Calculated properties

| Compound | Symmetry | System | Theory | Remark | E_surf [J/m²] |
|---|---|---|---|---|---|
| NH4Ga3F9 | P63mc | (11-21) face | DFT (PBEsol) | perhaps lowered by a distortion | 0.06 |
| Cs3Bi2NbV2O12 | C2/c | (010) face | DFT (r2SCAN) | perhaps lowered by a distortion | 0.38 |
| Cs2RbHf3Ge3SbO16 | Cm | (010) face | DFT (r2SCAN) | perhaps lowered by a distortion | 1.12 |
| Y2MgAg6 | I4/mmm | (001) face | DFT (r2SCAN) | - | 0.96 |
| Be7B3 | Im-3m | (411) face | DFT (r2SCAN) | - | 1.16 |
| La2AlI3 | P-3m1 | (0001) face | DFT (PBEsol) | - | 0.02 |
| Al3CrO6 | R3 | (11-20) face | DFT (r2SCAN) | may be polar | 2.21 |
| Hf3CoIr2Bi3 | Imm2 | (101) surface, no spin | DFT (r2SCAN) | may be polar | 1.62 |
| GeSiSe3 | Imma | (013) face | DFT (r2SCAN) | perhaps lowered by a distortion | 0.12 |
| Fe2Pd | Fd-3m | (111) face | DFT (r2SCAN) | - | 2.07 |
| α-MoO3 | Pnma | (100) surface | r²SCAN+D4 | - | 0.17 |
| WSbI | P63mc | (21-30) surface | r²SCAN+rVV10 | - | 0.38 |
| Si2BP | I-42d | (112) face | DFT (r2SCAN) | - | 1.66 |
| ordered W0.5Mo0.5Tc | Fm-3m | (210) face | DFT (r2SCAN) | - | 3.07 |
| GeSeS | Cc | (20-1) surface | DFT (r2SCAN) | - | 0.21 |
| W2Si3O12 | Pbcn | (010) face | DFT (r2SCAN) | - | 0.98 |
| K2HfReO6 | Fm-3m | (210) face | r²SCAN+rVV10 | - | 1.42 |
| Cd2ZnAlSi2As5Se | P1 | (1-10) surface | DFT (r2SCAN) | - | 0.55 |
| CsAu2Cd2 | I4/mmm | (101) face | r²SCAN+rVV10 | - | 0.56 |
| MgGeN2 | I-42d | (102) face | r²SCAN+rVV10 | - | 2.24 |
| Pd3PtAl4 | I4/mmm | (114) face | DFT (r2SCAN) | - | 1.28 |
| ordered InSb0.125P0.875 | P3m1 | (02-23) face | r²SCAN+rVV10 | - | 0.83 |
| pyrite-type RuS2 | Pa-3 | (100) surface | DFT (r2SCAN) | - | 1.26 |
| M'-fergusonite ErTaO4 | - | (010) face | DFT (r2SCAN) | - | 0.84 |
| Li2Ti5N7 | C2/m | (10-1) face | DFT (r2SCAN) | - | 1.32 |
| As2TeSe2 | R-3m | (0001) face | r²SCAN+rVV10 | - | 0.18 |
| Sc2SnO4 | Pnma | (100) face | DFT (r2SCAN) | - | 0.41 |
| Rh3Ga7 | Im-3m | (321) face | DFT (r2SCAN) | - | 1.07 |
| SnGeSe2 | R3m | (0001) surface | DFT (r2SCAN) | - | 0.03 |
| SrGa2O4 | Pnma | (110) face | DFT (r2SCAN) | - | 1.18 |
| zinc-blende InSb | F-43m | (311) face | DFT (r2SCAN) | - | 0.53 |
| Pd2AgHg | I4/mmm | (213) surface | DFT (r2SCAN) | - | 1.23 |